Simulation summary

Crystal, Method, Remark, Adsorption energy from the free atom (negative if bound) [eV]
"Ge/β-Mo2N(001) (single adatom, clean surface)", rev-vdW-DF2, not checked against measurements, -4.975
"single Os atom adsorbed on clean orthorhombic NiSi(010) (Pnma axes, b shortest)", rev-vdW-DF2, "the same calculation in r2SCAN+rVV10 missed its lab check on metal adatoms; the thin slab distorts; the surface is metastable, as it has a lower form", -8.212
adsorbed Pt monomer on Ta(110) stretched biaxially by 1.5%, r2SCAN+rVV10, this method missed its lab check on metal adatoms, -7.594
single lead atom on the (100) face of tungsten, r2SCAN+rVV10, this method missed its lab check on metal adatoms; the program warned about an electronic state; the slab's magnetism may be an artefact, -4.825